Calculated properties

We ran MS2 on Al6P5As (C222, #21) (under an applied pressure of 1 GPa) and found that its computed band gap is 1.8 eV.

We ran LDA on SnAgNa2 (F-43m, #216) and found that its energy of formation is -0.2 eV/atom.